Calculated properties

KYO2 [P6_3/mmc] / r²SCAN+D3(BJ)-ATM / volume 15.9 Å^3/atom
LuMo5 [P4/mmm] / PET-OMat-S (machine-learned potential) / softest optical mode frequency at q = 0 (negative if unstable) 70.75 cm-1
Rb3KI4 [Cmmm], -3% biaxial strain parallel to (001), zero out-of-plane strain / r²SCANh / calculated electronic band gap 5.11 eV
Cs2Ni2CoS4 [Fmmm] / N12 / total magnetic moment per atom 0.11 Bohr magnetons per atom
Ta3C2 [R-3c] / SCAN+rVV10 / calculated electronic band gap 0.00 eV
NaSr2LaS4 [P2/m] / PBEsol / electron band mass 0.49 m₀
Sn3NbGa2N2 [P3m1] / SevenNet-0 (machine-learned potential) / softest optical mode frequency at q = 0 (negative if unstable) -30.99 cm-1
RbNaAuSb [Ama2] / r²SCAN+D4 (remark: without LO-TO splitting) / maximum zone-center phonon frequency (no LO-TO splitting) 183 cm-1
MoAu8 [I4/mmm] / vdW-DF-cx / mean density of states in a window of roughly ±0.2 eV centred on EF 0.664 states/eV per atom / spin polarization ratio near the Fermi energy 3.75 % / maximum atom-resolved spin moment 2.059 μB
NiAl3 (nickel trialuminide) [Pmmm] / PBEsol+DMFT / maximum dynamically screened moment of a d shell in the paramagnetic state 0.052 μB / max. instantaneous d moment 0.979 μB / mass enhancement factor 1.099
TiPdCuGa [F-43m] / r²SCAN / volume 14.2 Å^3/atom
Hf2ZrS4Te2 [P3m1], at 2 gigapascals / HSE03 / mean density of states in a window of roughly ±0.2 eV centred on EF 0.178 states/eV per atom